First-principles data

TiTaO4 (titanium tantalum oxide) (space group I-4m2); DFT-LDA (remark: doubtful: it includes the strain energy of another functional's geometry); heat of formation -3.19 eV/atom
C20H10Br8O4 (space group P-1); SevenNet-l3i5+D3(BJ) (machine-learned potential) (remark: doubtful: it relaxed to a cell whose proportions differ from the given one's by over 8%); heat of formation -0.18 eV/atom
ordered TiPtSe3.5Te0.5 (space group P3m1); r2SCAN+rVV10 (remark: doubtful: it includes the strain energy of another functional's geometry); heat of formation -0.84 eV/atom
Sc8MnCu2 intermetallic (space group C2/m); MACE-MPA-0 (machine-learned potential); heat of formation -0.10 eV/atom
CsTlZn2Sb2 (cesium thallium zinc antimonide) (space group P-3m1); r2SCAN meta-GGA; heat of formation -0.29 eV/atom
Cs2TlBr3 (cesium thallium bromide) (space group Immm); HSE06 hybrid DFT; heat of formation -1.63 eV/atom
Cr2SbTe6 (space group P-31m); DFT (PBEsol); heat of formation -0.11 eV/atom
YScGa2O6 (yttrium scandium gallium oxide) (space group P-3); mBEEF (remark: doubtful: it includes the strain energy of another functional's geometry); heat of formation -3.01 eV/atom